Computed values

We ran DFT (PBEsol) on Cs2NaMnH6 (P-3m1) (spins parallel) and found that its average volume per atom is 18.5 A^3/atom.